crystal  symmetry  system  theory  result
ordered InPSTe₂.₅Se₀.₅  P1  uniaxial strain ∥ [010]: -0.5%  r2SCAN  lattice constant a 6.647 Å; lattice constant b 6.761 Å; density 4.540 g/cm³; mean distance to the nearest neighbour 2.329 Å; shortest distance from S to its first shell of neighbours 2.050 Å; longest distance from S to its first shell of neighbours 2.051 Å
CoFeSrSi₂  I4̄m2  -  r2SCAN  lattice constant a 3.975 Å; lattice constant c 10.58 Å; density 5.134 g/cm³; mean distance to the nearest neighbour 2.438 Å; shortest distance from Co to its first shell of neighbours 2.237 Å; longest distance from Co to its first shell of neighbours 2.237 Å
In₂Al₂N₂PAs  Pmm2  (100) plane strained biaxially by -1%  r2SCAN  lattice constant a 3.860 Å; lattice constant b 7.026 Å; lattice constant c 5.181 Å; density 4.935 g/cm³; mean distance to the nearest neighbour 2.133 Å; shortest distance from Al to its first shell of neighbours 1.961 Å
SnTaBa₂O₆  P4/mmm  under 4 GPa  r2SCAN  lattice constant a 4.122 Å; lattice constant c 8.282 Å; density 7.911 g/cm³; mean distance to the nearest neighbour 2.199 Å; shortest distance from O to its first shell of neighbours 1.955 Å; longest distance from O to its first shell of neighbours 2.061 Å
Ti₄PAsBiSb  P2/m  (001) plane strained biaxially by -1.5%  r2SCAN  lattice constant a 6.387 Å; lattice constant b 3.633 Å; lattice constant c 6.856 Å; density 6.888 g/cm³; mean distance to the nearest neighbour 2.536 Å; shortest distance from P to its first shell of neighbours 2.381 Å
PbSi₅  C2/m  (001) plane strained biaxially by +1.2%  r2SCAN  lattice constant a 17.83 Å; lattice constant b 4.045 Å; lattice constant c 7.970 Å; density 4.128 g/cm³; mean distance to the nearest neighbour 2.406 Å; shortest distance from Pb to its first shell of neighbours 2.629 Å
LaCN₂Br  P2₁/m  -  r2SCAN  lattice constant a 5.396 Å; lattice constant b 4.088 Å; lattice constant c 7.839 Å; density 5.045 g/cm³; mean distance to the nearest neighbour 1.886 Å; β of the conventional cell 99.82 °
AlCoMn₂  P4mm  -  r2SCAN  lattice constant a 2.956 Å; lattice constant c 5.908 Å; density 6.299 g/cm³; mean distance to the nearest neighbour 2.519 Å